Computed values

We ran DFT-r2SCAN on Ca5Au2Zn (space group I4/mcm) and found that its volume-normalized absorption cross section of a small nanosphere in water (400–700 nm) is 58 μm²/μm³ and its volume-normalized absorption cross section of a small nanosphere in water (700–1350 nm) is 4.9 μm²/μm³. When SrPd2Ge2 (space group P4/nmm) is calculated with DFT-r2SCAN, the colour parameter L* is 85, the CIELAB a* (+ red, − green) is -3, the CIELAB b* is 16 and the CIE 1976 a,b chroma is 16.